Computed values

compound  symmetry  method  magnetic moment [μB per atom]
VTlKCl4  I4mm, No. 107  r²SCAN+U+rVV10  0.0